DFT results

Formula & Space group & Case & expt. & Functional & Remark & Heat of formation [eV/atom] \\
\hline
Mg$_{4}$Bi$_{2}$O & I4/mmm & - & - & MACE-MPA-0 (machine-learned potential) & - & -0.89 \\
TiMo$_{3}$ & Fm$\bar{3}$m & - & - & RPA@r2SCAN & - & -0.09 \\
InTlF$_{6}$ & P$\bar{3}$ & - & - & r2SCAN & doubtful: it relaxed to a cell whose proportions differ from the given one's by over 8% & -2.39 \\
Ca2CdSb2 & Cmc21 & - & - & HSE06 & - & -0.90 \\
CaH$_{2}$O$_{2}$ & P$\bar{3}$m1 & - & formation enthalpy -985.2 kJ/mol (portlandite, 298.15 K) & MS1 & doubtful: it includes the strain energy of another functional's geometry & -1.92 \\
Sc$_{3}$WHf$_{3}$N$_{8}$ & R$\bar{3}$m & - & - & MACE-MPA-0 (machine-learned potential) & - & -1.64 \\
TaCoNiTi & F$\bar{4}$3m & - & - & r2SCAN & - & -0.22 \\
Rh8Cu & I4/mmm & - & - & PBEsol & - & 0.06 \\
TaW$_{2}$Mo$_{8}$ & C2/m & - & - & HSE06 & - & -0.06 \\
BeHgGe2As4 & I-42m & - & - & PET-MAD-S 1.6 (machine-learned potential) & - & -0.09 \\
ordered Mg$_{2}$SI$_{1.5}$Br$_{0.5}$ & Cm & - & - & r2SCAN+D3(BJ) & - & -1.60 \\
Ba$_{3}$AsClBr$_{2}$ & P4/mmm & - & - & HSE06 & - & -2.15 \\
Fe$_{3}$Pd$_{5}$ & Cmmm & magnetic ordering: ferromagnetic & - & vdW-DF-cx & doubtful: it includes the strain energy of another functional's geometry & -0.05 \\
CaAuGe$_{2}$ & Cmcm & - & - & r2SCAN & - & -0.49 \\
Rb$_{2}$PbCl$_{4}$ & C2/m & - & - & WC & - & -1.81 \\
Ni$_{2}$CoAl$_{4}$ & R$\bar{3}$m & - & - & HSE06 & doubtful: it includes the strain energy of another functional's geometry & -0.12 \\
Cu$_{2}$HgGeTe$_{4}$ & Aem2 & - & - & PBEsol & - & -0.04 \\
ZrPtNi$_{3}$Pd & Cm & Cm ordering, 42% unlike pairs & - & PBEsol & - & -0.49 \\
TaNb$_{2}$ & Fd$\bar{3}$m & - & - & WC & - & 0.12 \\
Ag$_{2}$BiSbO$_{4}$ & C2 & - & - & r2SCAN+D3(BJ) & doubtful: it includes the strain energy of another functional's geometry & -0.87 \\
Ge$_{2}$Pb$_{7}$C$_{3}$ & Cm & - & - & PET-MAD-S 1.6 (machine-learned potential) & - & 0.73 \\
SmSF & R$\bar{3}$m & - & - & r2SCAN & doubtful: it includes the strain energy of another functional's geometry & -2.90 \\
InNbH$_{5}$ & Imma & - & - & vdW-DF-cx & doubtful: it includes the strain energy of another functional's geometry & 0.27 \\
SbGaSe$_{2}$Te & Cm & - & - & r2SCAN+D3(BJ) & - & -0.30 \\